Computed values

Q: What does DFT (PBEsol) give for cubic HfO2 (space group Fm-3m)?
A: The energy relative to the Pca21 phase is 48.02 meV/atom.